Simulation summary

learned potential, on a structure that it relaxed and DFT didn't run on Pd2CuAg intermetallic (R-3m, no. 166), (0001) facet finished: E_ads of OOH (MLIP energy and geometry, no DFT relaxation) = 4.42 eV